Calculated properties

Within optPBE-vdW, Rh₂MnIn (P4/mmm) (moments aligned in the same direction) is found to have a total magnetic moment per atom of 1.1 μ_B/atom.
Within PBEsol, InFeRh₄Al₂ (P4/mmm) (remark: not the ground state) is found to have a total magnetic moment per atom of 0.5 μ_B/atom.
Within vdW-DF2, RhMnNi₂Se₈ (C2/m) (remark: not the ground state) is found to have a total magnetic moment per atom of 0.2 μ_B/atom.
Within r2SCAN, Hf₂VS₅Te (P3m1) (fixed Hf₂TaS₅Te cell) is found to have a total magnetic moment per atom of 0.1 μ_B/atom.
TaCoIrNi (Pmmm) was studied in r2SCAN, where its total magnetic moment per atom equals 0.2 μ_B/atom.
Ni₃Se (Cmcm) (fixed Pd₃Se cell) was studied in vdW-DF2, where its total magnetic moment per atom equals 0.1 μ_B/atom.
Within r²SCAN-L, Ru₃Co₂ (I4/mmm) (uniaxial strain ∥ [001]: +2.4%) (remark: doubtful) is found to have a total magnetic moment per atom of 0.6 μ_B/atom.
Within LDA+U, Cm3CdO4 (R-3m) is found to have a total magnetic moment per atom of 0.0 μ_B/atom.
Within PBEsol, Ta₃Mn₅Co₃Zn (P3m1) is found to have a total magnetic moment per atom of 0.1 μ_B/atom.
Ni2AuZn (P4/mmm) (at 7.5 GPa) was studied in HSE06 (remark: doubtful: the cell isn't fully relaxed), where its total magnetic moment per atom equals 0.2 μ_B/atom.
Within HSE12s, MnFe2CoNi (Fmm2) (+2% uniaxial strain along [010]) is found to have a total magnetic moment per atom of 2.5 μ_B/atom.
NbVI₆ (P3̄1m) was studied in mBEEF, where its total magnetic moment per atom equals 0.2 μ_B/atom.